{"compound": "substitutional Al on Si sites at the (114)[1-10] symmetric tilt grain boundary of C11b-WSi2", "system": "Si substitutional site, 0.2 Å off the boundary plane, 1 solute/0.82 nm²", "method": "DFT-r2SCAN", "remark": "not checked against measurements", "energy of the segregated solute minus that of the solute on a substitutional site in bulk WSi2 [eV]": 0.09}